Simulation summary

With PET-OMat-S (machine-learned potential), we obtain for Hf₅Nb₃C₈ (space group P4/mmm) an elastic constant C44 of 142.6 GPa.

With PBE+rVV10L, we obtain for ruthenium on the cobalt site (next to 6 Si and 2 Zr) in Zr₃Co₂Ni₂Si₅ (space group Pmm2) (1 out of 4) (remark: doubtful: it includes the strain energy of another functional's geometry) a substitution energy of 0.04 eV.

Calculations on HfTi₄VN₆ (space group P3m1) with PET-MAD-S 1.6 (machine-learned potential) yield a shear modulus (Hill average) of 149.1 GPa, a Young's modulus (Hill average) of 374.1 GPa, an elastic constant C11 of 434.4 GPa, an elastic constant C12 of 140.7 GPa, an elastic constant C13 of 180.8 GPa and an elastic constant C33 of 412.7 GPa.

With SCAN, we obtain for MgCdZn₂O₄ (space group R3m) a calculated widest gap near the Fermi level of 0.811 eV and a calculated gap between filled and empty levels of 0.811 eV.

With PBE, we obtain for the Ni₂GeSi(110) surface (space group Pmm2) (4.5 Å thick layer) a work function of 4.62 eV.

Calculations on a neutral H interstitial in Si3Ge2Sn (space group P3m1) (24-atom cell, from the pure elements) with r2SCAN (remark: doubtful: it includes the strain energy of another functional's geometry) yield a defect formation energy of 1.48 eV.

Calculations on the chalcopyrite-type CuPN₂(110) surface (7.7 Å thick layer) with r2SCAN yield a surface energy of 1.65 J/m².

With PBE, we obtain for LaRu2P2 (space group I4/mmm) an energy of formation of -1.04 eV per atom.